First-principles data

SnGe [No. 164], under 1 GPa; DFT-r2SCAN; DOS within ~0.2 eV of EF 0.190 states/eV per atom; average Fermi velocity 4.535 10⁵ m/s; intraband plasma frequency ωp (isotropic average) 2.265 eV; free-carrier plasma energy in the ab plane 2.550 eV; ħω_p,c 1.544 eV; orientation-averaged ρλ product 53.38 10⁻¹⁶ Ω m²
BaLa2Hg3 [No. 123], lattice fixed to that of CaLa2Hg3; HSEsol; DOS within ~0.2 eV of EF 0.744 states/eV per atom
V2WMo [No. 225], lattice fixed to that of Ta2WMo; DFT-PBEsol; DOS within ~0.2 eV of EF 1.024 states/eV per atom; average Fermi velocity 4.737 10⁵ m/s
TaWAu8 [Cmmm]; rev-vdW-DF2; DOS within ~0.2 eV of EF 0.444 states/eV per atom
CoNi2 [I4/mmm], +1% biaxial strain in the (001) plane; DFT-PBEsol; DOS within ~0.2 eV of EF 1.026 states/eV per atom; average Fermi velocity 3.284 10⁵ m/s; degree of spin polarisation around EF -69.20 %; maximum local spin moment 1.732 μ_B; energy relative to the unstrained structure 2.158 meV atom⁻¹; avg. in-plane stress (+ = tension) 3.129 GPa
NbIr5 [No. 65]; DFT-HSE06; DOS within ~0.2 eV of EF 0.394 states/eV per atom
TiIrAl5 [No. 123]; DFT (LDA); DOS within ~0.2 eV of EF 0.436 states/eV per atom
BaMg2Ag2 [I4/mmm]; DFT-PBEsol; DOS within ~0.2 eV of EF 0.556 states/eV per atom; G_Hill 14.99 GPa; E_Hill 40.05 GPa; second-order elastic constant C11 52.91 GPa; second-order elastic constant C12 33.18 GPa; second-order elastic constant C13 33.49 GPa
PdNi2Ga [No. 123]; DFT-r2SCAN; DOS within ~0.2 eV of EF 0.610 states/eV per atom; average Fermi velocity 3.115 10⁵ m/s; degree of spin polarisation around EF -64.92 %; maximum local spin moment 0.478 μ_B
LaAgTe [No. 129], +1.5% uniaxial deformation along [100], cell otherwise fixed; DFT-PBEsol; DOS within ~0.2 eV of EF 0.259 states/eV per atom; energy relative to the unstrained structure 1.519 meV atom⁻¹; applied uniaxial stress (σ > 0 for tension) 1.149 GPa
TiMoRu3Ir3 [No. 99], lattice fixed to that of TiMoRu3Ni3; HSEsol+SOC; DOS within ~0.2 eV of EF 0.561 states/eV per atom
Ge3Sn3C2 [No. 8]; AM05; DOS within ~0.2 eV of EF 0.126 states/eV per atom
HfWZr2C4 [No. 47], lattice fixed to that of HfWTi2C4; DFT-HSE06; DOS within ~0.2 eV of EF 0.234 states/eV per atom
RuIr [P4/mmm]; rSCAN; DOS within ~0.2 eV of EF 0.866 states/eV per atom; average Fermi velocity 7.409 10⁵ m/s
Ti4SnPN2 [No. 187]; HISS; DOS within ~0.2 eV of EF 0.404 states/eV per atom
LiIn2BiS2 [No. 119]; DFT-r2SCAN; DOS within ~0.2 eV of EF 0.135 states/eV per atom
Au2AgSn [Pm], on the lattice of Au2InSn; DFT (LDA); DOS within ~0.2 eV of EF 0.373 states/eV per atom; average Fermi velocity 8.763 10⁵ m/s
Ta2AgPdAl2 [No. 12], lattice fixed to that of Ta2CuPdAl2; r²SCAN+rVV10; DOS within ~0.2 eV of EF 0.550 states/eV per atom
Ni2AuAg [No. 225]; AM05; DOS within ~0.2 eV of EF 1.425 states/eV per atom; average Fermi velocity 1.871 10⁵ m/s; degree of spin polarisation around EF -44.48 %; maximum local spin moment 0.206 μ_B
PtAu [R-3m]; DFT-PBEsol; DOS within ~0.2 eV of EF 0.602 states/eV per atom; average Fermi velocity 6.365 10⁵ m/s
CrAl [No. 63]; DFT-HSE06 (remark: doubtful: it relaxed to a cell whose proportions differ from the given one's by over 8%); DOS within ~0.2 eV of EF 0.395 states/eV per atom; degree of spin polarisation around EF 4.07 %; maximum local spin moment 3.923 μ_B
Zr2PbAsTe2 [No. 115]; HSE06+D3(BJ); DOS within ~0.2 eV of EF 0.256 states/eV per atom
HfTaSi [No. 129]; HSE12; DOS within ~0.2 eV of EF 0.278 states/eV per atom
Cs2AgPbF6 [Fm-3m]; DFT-HSE06; DOS within ~0.2 eV of EF 0.167 states/eV per atom; G_Hill 13.28 GPa; E_Hill 35.94 GPa; second-order elastic constant C11 58.49 GPa; second-order elastic constant C12 32.10 GPa; second-order elastic constant C44 13.33 GPa
Mg4AuCu3 [No. 123]; DFT-PBEsol; DOS within ~0.2 eV of EF 0.290 states/eV per atom; G_Hill 27.26 GPa; E_Hill 73.52 GPa; second-order elastic constant C11 144.9 GPa; second-order elastic constant C12 19.66 GPa; second-order elastic constant C13 78.65 GPa
TiCo4Ag3 [No. 139]; optB88-vdW; DOS within ~0.2 eV of EF 1.145 states/eV per atom; degree of spin polarisation around EF -63.87 %; maximum local spin moment 1.296 μ_B
LaNiSiN [No. 129]; MS-PBEl; DOS within ~0.2 eV of EF 0.478 states/eV per atom
D022 VPd3 [No. 139], applied [100]–[001] shear of +4.5%; DFT (LDA); DOS within ~0.2 eV of EF 0.862 states/eV per atom; average Fermi velocity 2.842 10⁵ m/s; maximum local spin moment 0.000 μ_B; energy relative to the unstrained structure 11.52 meV atom⁻¹; σ_shear 5.983 GPa
Nb4Ti3Mo2 [No. 164], lattice fixed to that of Nb4W3Mo2; DFT-HSE06; DOS within ~0.2 eV of EF 1.117 states/eV per atom
HfZrMoAu [No. 99]; DFT-HSE06; DOS within ~0.2 eV of EF 0.584 states/eV per atom; average Fermi velocity 5.056 10⁵ m/s
Nb3IrPd2 [P4/mmm]; DFT (LDA); DOS within ~0.2 eV of EF 0.756 states/eV per atom
Au4Cu [No. 139]; DFT (LDA); DOS within ~0.2 eV of EF 0.306 states/eV per atom